[DFT (r2SCAN)] rock-salt NbC in Fm-3m (remark: not checked against measurements): specific Sharvin conductance, (001) plane = 0.919 ×10¹⁵ S/m², specific Sharvin conductance, (110) plane = 1.05 ×10¹⁵ S/m², specific Sharvin conductance, (111) plane = 1.11 ×10¹⁵ S/m², orientation-averaged ballistic conductance per unit area = 1.05 ×10¹⁵ S/m²
[HSE06 ΔSCF on r²SCAN+rVV10 geometries] hydroxylated (111) surface of bixbyite-type In2O3 with a bridging OH coverage of 3.4 nm⁻², surface O atom (bonded to H and In, and to Hf of the adsorbate; 0.8 Å above the adsorbate-free surface's top heavy atom) beside the adsorbed product of the step O-H* + Hf(NMe2)4 → O-Hf(NMe2)3* + HNMe2, areal coverage of 0.56 per square nanometer (remark: its lab check passed, but had no case like this; the product may have lower forms): E_B(O 1s) (adsorbate-free surface E_vac = 0, calibrated to one experimental line) = 535.66 eV, E_B(O 1s) − E_B(substrate O 1s) = 1.84 eV
[B2GP-PLYP-D3(BJ)//ωB97X-D3(BJ)] the gas-phase dissociative ionization e⁻ + GaHEt → GaEt + H⁺ + 2 e⁻ (remark: not checked against measurements): E_th (thermochemical, 0 K) = 15.17 eV
[scalar-relativistic CCSD(T)] sodium–osmium neutral-atom pair in isolation, lowest electronic state found, relative to the separated-atom limit (remark: not checked against measurements; lacks spin-orbit coupling, which matters here): interatomic potential energy U(r) at r = 0.9 Å = 152.8 eV, interatomic potential energy U(r) at r = 1 Å = 99.00 eV, interatomic potential energy U(r) at r = 1.1 Å = 63.79 eV, interatomic potential energy U(r) at r = 1.2 Å = 41.28 eV, interatomic potential energy U(r) at r = 1.3 Å = 26.68 eV, interatomic potential energy U(r) at r = 1.4 Å = 17.35 eV
[r²SCAN+rVV10] polar orthorhombic (Pca21) ZrO2 with V on 12.5% of the cation sites and N on 6.25% of the anion sites, stress-free, one quasi-random Zr28V4O60N4 cell, single domain, axis 1 the long one and 3 along the polarization as counted from fluorite (remark: not checked against measurements; the polar phase is strongly distorted; a more distorted form of the stress-free polar phase is lower): elastic constant C44 = 71 GPa, elastic constant C55 = 41 GPa, elastic constant C66 = 82 GPa
[r²SCAN with HSE06 band edges + a hydrogenic model with r²SCAN's band mass] 4H-carborundum, interstitial Li (Li_i) (remark: a lower state may be missing; the host's gap may be too narrow): transition level ε(+/0) measured from the VBM = 3.09 eV, transition level ε(+/0) measured down from the CBM = 0.05 eV
[DFT (r2SCAN)] gallium(III) arsenide, Cu substituting for Ga (Cu_Ga), net charge -2 e: diagonal element of the isotropic on-site force-constant matrix of Cu = 6.5 eV/Å²
[r²SCAN+rVV10] AlMe3 adsorbed on amorphous SiO2 with 4.1 F per nm², coverage 0.69 per nm², intact (remark: one small patch, and a learned potential made the glass; the surface is metastable, as it has a lower form; at best metastable, as a reacted form is lower in r2SCAN+rVV10): net Bader charge of the adsorbate = 0.04 e, vacuum-level change caused by the adsorbate = 0.13 eV
[ωB97M-V//ωB97X-D3(BJ)] gas-phase dissociative electron attachment e⁻ + ZnCl(OPh) → ZnCl⁻ + OPh (remark: not checked against measurements): E_th (thermochemical, 0 K) = 0.72 eV
[transition-state theory on ωB97M-V//r²SCAN+rVV10] amorphous HfO2 with 6.7 OH per 100 Å² of surface, reaction O-[C3H7Cl2Si]* + HfCp(NMe2)3 → O-Hf(C5H5)(NMe2)2* + [C3H7Cl2Si]NMe2 (HfCp(NMe2)3 = (cyclopentadienyl)tris(dimethylamido)hafnium) at a full inhibitor layer of trichloro(propyl)silane (bound by Si(nPr)Cl3 + H* → SiC3H7Cl2* + HCl; 2.5 per nm²), surface cell area 1.19 nm², p = 10 Pa (remark: not checked against measurements; from a constrained structure, not a true saddle; one patch of a glass that a learned potential made; with estimated vibrations): log10 of the rate constant from the adsorbed state in s⁻¹ at 250 °C = -26.0
[ωB97X-D3(BJ)] reactant complex of the gas-phase abstraction Rh(cod)Cp + OH → Rh(cyclo[CH2CH2CHCHCH2CHCHCH])Cp + H2O, doublet; cod: 1,5-cyclooctadiene: C–H separation for the bond that undergoes scission in the reaction = 1.10 angstrom, Mayer bond order of the C–H bond broken in the reaction = 0.91, O-H internuclear distance for the bond formed in going from reactants to products = 2.49 angstrom, Mayer bond index of the O-H bond that the reaction creates = 0.03
[CCSD(T)//ωB97X-D3(BJ)] gas-phase dissociative electron attachment e⁻ + BuPO3H2 → CH2CH2P(O)(OH)2 + C2H5⁻, parent molecule: butylphosphonic acid (remark: not checked against measurements): E_th (thermochemical, 0 K) = 3.98 eV
[scalar-relativistic ωB97M-V] iron–tungsten neutral-atom pair in isolation, different orbitals for different spins, lowest state found (remark: unlike r2SCAN's): difference between the numbers of majority- and minority-spin electrons at 0.4 Å = 0.00
[ωB97X-D3(BJ)] gaseous Zn(NHtBu)⁺, singlet, cation of: (tert-butylamido)zinc (remark: the ion is at best metastable): vibrational zero-point energy = 3.746 eV
[DFT-LDA] α-In2Se3-like monolayer Ga2S3, at -2% biaxial strain, in a form that is polar, but stacked as AbBaC, on the polar form's lattice (remark: not checked against measurements): energy relative to the polar form = 12.40 meV per 5-atom cell
[r²SCAN+rVV10] lone Hf atom on a free-standing graphene membrane with a divacancy, 4 of its perimeter carbon atoms being replaced by O, where the adatom comes to rest: Hf Bader charge = 2.36 e, Hirshfeld moment on Hf = 0.00 Bohr magnetons, net spin moment = 0 Bohr magnetons, r_min(Hf–O) = 1.99 angstrom, r_min(Hf–C) = 2.21 angstrom